Simulation summary

Q: What does HSE06 ΔSCF on r²SCAN+rVV10 geometries give for a surface Zr atom (bonded to 6 O, and to N of the adsorbate; 1.4 Å below the adsorbate-free surface's top heavy atom; one of 2 alike) beside intact adsorbed N2H4 on bare monoclinic ZrO2(-111) (coverage 0.75 per nm²) (remark: its lab check passed, but had no case like this; less sure for a transition metal in a compound)?
A: The ΔBE(Zr 3d5/2) vs. the substrate peak is 0.04 eV.